Calculated properties

[HSE] PbPt₃Sn₂ (R32): ΔEf = -0.59 eV per atom
[r2SCAN+rVV10] SSe₇WZr₃ (Pm): ΔEf = -1.17 eV per atom
[HSE] AlGaIn₃Sb₅ (Cm): ΔEf = -0.24 eV per atom
[PET-MAD-S 1.6 (machine-learned potential)] Ge₂HfTa₂Zr (I4mm): ΔEf = -0.66 eV per atom
[r²SCAN] AlGaK₂O₄ (P2/m): ΔEf = -2.24 eV per atom
[r²SCAN] Cu₂NiSi (I-4m2): ΔEf = -0.18 eV per atom
[SOGGA] ZrNb2C2 (Immm): ΔEf = -0.73 eV per atom
[revTPSS] Ge₄SSeTe₂ (R3m) (remark: doubtful: it includes the strain energy of another functional's geometry): ΔEf = -0.16 eV per atom
[r²SCAN] AuGaZr (F-43m): ΔEf = -0.66 eV per atom
[HSE] BiGeSbSe₄ (R3m) (remark: doubtful: it includes the strain energy of another functional's geometry): ΔEf = -0.24 eV per atom
[RPA@r2SCAN] C₂TiV₂ (R-3m): ΔEf = -0.66 eV per atom
[MACE-MPA-0 (machine-learned potential)] AgCu₃Ni (R3m): ΔEf = 0.12 eV per atom
[r²SCAN] barium disulfide (I4/mcm): ΔEf = -1.66 eV per atom
[LDA] KS₄Se₄ (I-4) (remark: doubtful: it includes the strain energy of another functional's geometry): ΔEf = -0.09 eV per atom
[rev-vdW-DF2] SnPtS2Te2 (P3m1): ΔEf = -0.36 eV per atom
[MACE-MPA-0 (machine-learned potential)] ClHK₂O (P2₁/m): ΔEf = -1.70 eV per atom